Simulation summary

Within optB88-vdW on rev-vdW-DF2 geometries, an ordered monolayer of the phosphonic acid C11H23O3P (R-PO(OH)2 → RPO3H* + ½ H2, R = undec-10-enyl) on pristine Pt(111) (molecules packed at 5 per nm², 1 to a cell) (remark: not checked against measurements; includes a rearrangement of the surface) is found to have a reaction energy per molecule (from the uncoated surface and the gas, negative if favourable) of -2.10 eV.
Within DFT-LDA, monoclinic (P21/c) ZrO2 with La on 12.5% of the cation sites and Mo on 6.25% of the cation sites (stress-free, one quasi-random Zr26La4Mo2O64 cell) (remark: not checked against measurements; the monoclinic phase is strongly distorted) is found to have a mean optical permittivity of 5.47.
Within r2SCAN meta-GGA, H interstitial in amorphous In-Si-O (In:Si = 14:1) (realization no. 6 of the 152-atom cell) (remark: a learned potential made the glass; the activation energy is too high, to judge by measurements on In-Ga-Zn oxides) is found to have a long-range migration barrier from the deepest site (charge +1) of 1.33 eV.
Within PBEsol on HSE06 geometries, a defect pair of a Ca-on-Hf substitution and a S-on-O substitution in monoclinic HfO2 in P21/c (charge +1, spin 1/2, on the O site with 3 Hf at a mean 2.08 Å, about C1 symmetry, nucleus: Hf with 6 O at 2.02 to 2.20 Å and 1 S at 2.50 Å, 2.5 Å from the atom with the most spin) (remark: this charge is never the stable one) is found to have a net spin on the atom (in its Voronoi cell) of 0.004 electrons.
Ni on C's site in C in Fd-3m (charge +2, no free-carrier scattering) was studied in HSE06 (partly with r2SCAN force constants) + T-matrix and Boltzmann transport (remark: the same calculation in r2SCAN missed its lab check on dopants that give free carriers; from a small supercell, whose images affect the defect strongly), where its lattice thermal conductivity at 300 K (1e17 defects/cm³) equals 2590 W/(m K), its lattice thermal conductivity at 300 K (1e18 defects/cm³) equals 2440 W/(m K), its lattice thermal conductivity at 300 K (1e19 defects/cm³) equals 1750 W/(m K) and its lattice thermal conductivity at 300 K (1e20 defects/cm³) equals 661 W/(m K).
Within LAK on r2SCAN geometries, a Zn atom (bonded to 4 O at 1.89 to 2.35 Å) in In-Ga-Zn oxide (amorphous, 1:1:4 metal atomic ratio) (pristine, quenched model 6) (remark: such values missed their lab check; a learned potential made the glass) is found to have a quadrupole coupling C_Q of ⁶⁷Zn of 35.3 MHz.
The recoil ejection of SiHBr2 from the surface of initially clean Si(100)-p(2×2) (asymmetric dimers) with 6.8 HBr/nm² added (whole SiHBr2 group kicked along the outward surface normal, 1 Si–Si bond to the surface, group's Si atom 1.29 Å below the topmost atom, 1.18 nm² cell, 0 K) was studied in r2SCAN molecular dynamics (remark: this method missed its lab check on differences between elements' cohesive energies; the threshold for a recoil of one of its atoms alone could be quite different), where its threshold recoil energy equals 3.47 eV and its ratio of the threshold recoil energy to the frozen-atom removal energy equals 1.29.
Within r2SCAN meta-GGA, an O atom (bonded to 3 In; 3.24 Å from the defect) at interstitial H (charge +1; as a hydroxyl; nearest metals In at 2.3 Å, In at 2.5 Å, In at 2.6 Å, Zn at 2.7 Å and In at 2.8 Å) in amorphous In-Ga-Zn oxide (In:Ga:Zn = 3:2:1) (remark: such values missed their lab check; a learned potential made the glass) is found to have a quadrupole coupling C_Q of ¹⁷O of 5.17 MHz and a field-gradient asymmetry η of 0.49.
A Cr-on-Al substitution in corundum (Al2O3) (charge +2, spin 1/2, about C1 symmetry, nucleus: O with 1 Cr at 1.82 Å and 3 Al at 1.92 to 2.07 Å, 1.82 Å from the atom with the most spin) was studied in r2SCAN on HSE06 geometries, where its net spin on the atom (in its Voronoi cell) equals 0.033 electrons.
Within r2SCAN meta-GGA, a defect pair of a P-on-C substitution and a native C interstitial in 4H-CSi (at the h site of C, total magnetic moment 1 μ_B for q = 0 and 0 μ_B for q = -1) (remark: such energies were too low in their lab check) is found to have a vertical emission energy if radiative (electron capture at charge 0) of 0.34 eV, a vertical photoionization energy (electron release from charge -1) of 1.08 eV, a vertical emission energy if radiative (hole capture at charge -1) of 1.53 eV and a vertical photoionization energy (hole release from charge 0) of 2.26 eV.
An O atom (bonded to 1 Al at 1.77 Å, 1 Zn at 1.94 Å and 1 In at 2.14 Å; 2.5 Å from the defect's centre; 1.8 Å into the amorphous InGa3Zn2O8 from the interface) at N on O's site with added H (charge 0; 1.0 Å into the amorphous InGa3Zn2O8 from the interface) in a stack of amorphous Al2O3 on amorphous InGa3Zn2O8 was studied in r2SCAN ΔSCF on HSE06 geometries (remark: atoms' shifts narrowly missed their lab check; one small model of the interface), where its core-level O 1s binding-energy shift (relative to the same atom without the defect) equals 0.01 eV.
HCO(ads) on Ir(211) with an initial acetylacetonate coverage of 1.6 per nm² (1.82 nm² cell, acac: acetylacetonate) was studied in RPBE//rev-vdW-DF2 (remark: the same calculation in rev-vdW-DF2 missed its lab check on clean surfaces; the layer has a lower arrangement that the search missed; the search may have missed a lower arrangement of the layer; the clean surface's cell may differ in width), where its change in adsorption energy from the clean surface (positive if weaker) equals 0.07 eV.